Computed values

## tetragonal dinickel boride (I4/mcm, #140), neutral N interstitial defect (N_i), supercell size: 24 atoms, chemical potential limit: Ni-rich
GGA-PBE results
formation enthalpy: 2.06 eV